First-principles data

1. AlMe2Cl adsorbed on a free monolayer of MoS2, with one top S in 16 missing, coverage 0.72 per nm², intact: r²SCAN+rVV10 d$_{min}$(Al_ads-S_surf) 2.63 Å, largest Al-Cl bond length change upon adsorption 0.039 Å, largest Al-C bond length change upon adsorption 0.011 Å